Computed values

compound, space group, system, functional, remark, result
Ta5 W3, Cmm2, -, r2SCAN, -, crystal density 17.59 g/cc; mean nearest-neighbour (NN) spacing 2.759 Å; lattice parameter a 3.236 Å; b lattice parameter 4.645 Å; unit-cell edge length c 18.29 Å; Ta-site bond length averaged over the 8 nearest neighbours 2.832 Å
dolomite CaMgC₂O₆, R3̄, -, B3LYP, -, calculated Eg^dir 7.853 eV
Al1 As3 Ga1 In1, P3m1, [0001]–[112̄0] shear strain: +3.6%, GFN1-xTB (tight binding), -, E_strain 1.225 meV/atom; shear stress 0.463 GPa
Ag1 Ir8 La3, R3m, "(0001) biaxial strain, ε = +1.5%", PBE, -, N(E) within ~0.4 eV of EF 0.776 states/eV per atom
F1 I1 K2, P4/mmm, under 1 GPa pressure, HSE06@PBE, -, calculated E_gap 3.48 eV
K2TaNbO6, P4/mmm, +2.4% shear strain between [100] and [001], PBEsol, doubtful, harmonic average of the effective mass of holes over crystal directions 1.457 m₀
Cu1 Rh1, P6̄m2, -, r2SCAN, -, total magnetic moment per atom 0.32 Bohr magnetons per atom
O6 Pb2 Ti1 Zr1, P4mm, -, GW (G0W0@PBEsol), -, calculated E_gap 2.96 eV